HfRhGe (space group P31m) by OFR2 => N(E) within ~0.4 eV of EF 0.566 states/eV per atom
Be3Nb (space group R-3m) by r2SCAN+D3(BJ)-ATM => N(E) within ~0.4 eV of EF 0.282 states/eV per atom
A15 V3Sn (space group Pm-3n), point defect Mo(V), x_Mo = 16.7% by WC => N(E) within ~0.4 eV of EF 1.208 states/eV per atom
Ti2PdSi2 (space group C2/m), neutral Si-on-Pd antisite, 30-atom cell by r2SCAN+rVV10+SOC => N(E) within ~0.4 eV of EF 0.547 states/eV per atom
Sc4Zr (space group C2/m) by TASK => N(E) within ~0.4 eV of EF 1.328 states/eV per atom
Ti2CrTa3C6 (space group C2/m), neutral Ta vacancy (site 1 of 2), 24-atom cell by vdW-DF-cx => N(E) within ~0.4 eV of EF 0.362 states/eV per atom, spin polarisation in the vicinity of the Fermi level 11.82 %, net μ_spin per cell 1.429 Bohr magnetons, maximum spin magnetic moment on a single atom 0.957 Bohr magnetons
NiRu7Si12 (space group C222) by mTASK => N(E) within ~0.4 eV of EF 0.289 states/eV per atom
SnAsTe3, point defect Al(As) in a sheet, 1-in-7 replacement by HSE06 => N(E) within ~0.4 eV of EF 0.347 states/eV per atom